DFT results

We ran LDA on ScInN2 (C2/m) and found that its calculated direct band gap is 1.403 eV.
We ran PET-OMAD-S (machine-learned potential) on cubic perovskite barium stannate (-1.2% (110) biaxial strain) (remark: without LO-TO splitting) and found that its highest phonon wavenumber at q = 0 (without LO–TO splitting) is 654 cm^-1. As measured, BaSnO3 (cubic perovskite, Pm-3m) has a highest zone-centre phonon of 723 cm⁻¹ (single crystal, LO3 mode, flux-grown, far-IR spectroscopy).